Simulation summary

Calculations on a sheet of Sn<sub>2</sub>VS<sub>3</sub>Se<sub>3</sub> (space group Cm, no. 8) (1L) with DFT (LDA) yield a net spin moment of 0.1 μ_B/atom.
Calculations on the (110) facet of CsCl-type CoTi (4.2 Å thin film) with DFT-PBE yield a net spin moment of 0.0 μ_B/atom.